DFT results

1. Y4Se3SCl4 (Fmm2), +0.75% shear strain between [100] and [001]: PET-MAD-S 1.6+D3(BJ) (machine-learned potential) (remark: without LO-TO splitting) top optical phonon 276 cm⁻¹
2. ZnBeSeTe (R3m): SevenNet-l3i5+D3(BJ) (machine-learned potential) (remark: without LO-TO splitting) top optical phonon 519 cm⁻¹
3. gamma-GaSe (R3m): SevenNet-l3i5+D3(BJ) (machine-learned potential) (remark: without LO-TO splitting) top optical phonon 286 cm⁻¹ [measured: highest zone-centre phonon = 307.4 cm⁻¹ (γ, single crystal, 298 K, A1 mode, Raman scattering)]
4. Hg4ZnSe2Te3 (Imm2), +3% shear strain between [001] and [010]: r²SCAN (remark: without LO-TO splitting) top optical phonon 180 cm⁻¹
5. Be3CdS3Se (Pmm2), +3% uniaxial strain parallel to [100]: MACE-MPA-0 (machine-learned potential) (remark: without LO-TO splitting) top optical phonon 561 cm⁻¹
6. titanium ditelluride (TiTe2) (Fd-3m): vdW-DF2 (remark: without LO-TO splitting) top optical phonon 215 cm⁻¹
7. cesium rubidium rhenium oxide (CsRb2ReO4) (I-4), +2.4% (001) biaxial strain: GGA-PBEsol (remark: without LO-TO splitting) top optical phonon 838 cm⁻¹
8. Hf-Pd compound Hf8Pd (I4/mmm): MACE-MPA-0 (machine-learned potential) (remark: without LO-TO splitting) top optical phonon 116 cm⁻¹
9. Ta-Cu compound Ta2Cu (I4/mmm): HSE (remark: without LO-TO splitting) top optical phonon 200 cm⁻¹
10. strontium lead selenide (Sr4PbSe5) (I4/m): r²SCAN (remark: without LO-TO splitting) top optical phonon 147 cm⁻¹
11. CdBeSi2As4 (I-4), -1.5% uniaxial strain parallel to [001]: HSE (remark: without LO-TO splitting) top optical phonon 481 cm⁻¹
12. P2SSe2 (C2/m): rVV10 (remark: without LO-TO splitting) top optical phonon 437 cm⁻¹
13. ordered ZnSe0.5Te0.5 (Pmmn): DFT-LDA (remark: without LO-TO splitting) top optical phonon 174 cm⁻¹
14. lithium cadmium zinc antimonide (Li2CdZnSb2) (R3m): PET-MAD-S 1.6 (machine-learned potential) (remark: without LO-TO splitting) top optical phonon 301 cm⁻¹
15. Al-Ti-Rh compound Al3TiRh4 (P4/mmm): HSE (remark: without LO-TO splitting) top optical phonon 385 cm⁻¹
16. rhombohedral nickel carbide, +2% uniaxial strain parallel to [11-20]: r²SCAN (remark: without LO-TO splitting) top optical phonon 689 cm⁻¹